We ran r2SCAN-L on the Ga_Al defect in VAl12 [Im-3, cubic] (1 in every 24 substituted) and found that its N(E) within ~0.4 eV of E_F is 0.517 states/eV per atom.